A substitutional Rh impurity at the B site (RhB) in c-BN (chemical potentials referenced to the elemental phases) was studied in HSE06 hybrid DFT (remark: a hybrid suits this metal reservoir poorly; not checked against measurements), where its formation energy at the VBM for charge state -2 equals 19.69 eV. An O atom (in C2H3O2; bonded to C, and to La of the surface; accepting an H bond from O) of the adsorbed product of the step OH* + AcOH → OAc* + H2O on hydroxylated hexagonal La2O3(0001), with 10.0 OH per nm² (coverage 0.83 per nm²) was studied in r2SCAN ΔSCF on r2SCAN+rVV10 geometries (remark: not checked against measurements; one of several forms of this termination; the surface is metastable, as it has a lower form; the product may have lower forms), where its initial-state contribution to the O 1s core-level shift relative to O bonded to C in gas-phase AcOH equals -0.69 eV. Within HISS, a H interstitial defect adjacent to interstitial O (H_{i}–O_{i}) in monoclinic Ga2O3 (N↑ − N↓ equivalent to 0 μB at q = +1 and 1 μB at q = 0) (remark: a lower electronic state was found; one charge is never the lowest (negative U); such values missed their lab check) is found to have an E_opt (vertical), electron photoionization to the conduction band from charge 0 of 5.39 eV. Within r2SCAN+rVV10, a Si atom (in SiH3; bonded to 3 H, and to O of the surface) of the adsorbed product of the step O-H* + SiH3(NiPr2) → O-SiH3* + HNiPr2 on hydroxyl-terminated alpha-Al2O3(0001) with 5.1 terminal and 5.1 bridging OH groups per square nanometer (coverage 0.73 × 10¹⁴ cm⁻²) (remark: the product may have lower forms) is found to have a shortest Si–H bond of 1.48 angstrom, a max. Si-H bond distance of 1.50 angstrom, a length of the Si-O bond to the substrate of 1.62 angstrom and a vertical position with respect to the top non-H surface atom prior to adsorption of 1.3 angstrom.